Simulation summary

crystal & space group & case & functional & defect's formation energy in mid-gap, under the growth that favours it [eV] \\
\hline
monoclinic MgAu$_2$HfO$_4$ & C2/c, No. 15 & nitrogen substitutional on oxygen (NO) & the study of a defect (r2SCAN, against HSE06's band edges, with one trapped carrier's self-interaction removed) & 3.84 \\